Computed values

Within MS2, an Al-for-Sn substitution (Al$_\text{Sn}$) (site 3 of 7) in Sn$_7$Ge$_3$Si$_4$ (Cm) (1 in 21) is found to have an electronic DOS in a window of about ±0.4 eV centered on the Fermi energy of 0.117 states/eV per atom. A Ga-for-Au substitution (Ga$_\text{Au}$) in Ti$_3$AuH$_3$ (Pm-3n) (1 in 4) was studied in DFT (r2SCAN), where its electronic DOS in a window of about ±0.4 eV centered on the Fermi energy equals 0.509 states/eV per atom.